DFT results

- Al1 N1, hydrogen-vacancy pair (H_i–v_Al), charge +1, spin 3/2, about Cs symmetry, nucleus: Al with 4 N at 1.87 to 1.89 Å, 1.89 Å from the atom with the most spin: DD-PBE0 on HSE06 geometries (remark: a state with opposed spins is lower; the ground state is unsure) ²⁷Al quadrupolar coupling constant 4.31 MHz, spin-up minus spin-down electron count in the atom's Voronoi cell -0.001 electrons
- unsupported (100) thin film of β-phase (C2/m) Ga2O3 with a thickness of 6 cation layers, indexed on a 12.2 × 3.0 × 5.8 Å cell, 2×1 cell, with 4 HF taken up on each face per 35 Å² cell: one-shot HSE06 on r2SCAN+rVV10 orbitals and geometries (remark: not checked against measurements; some molecules are loosely bound and turn easily; sensitive to the arrangement of H; the k-mesh can miss a band edge) mean IE of the two faces 9.18 eV, EA (average of both surfaces) 4.87 eV, calculated energy band gap (counting any surface states) 4.3 eV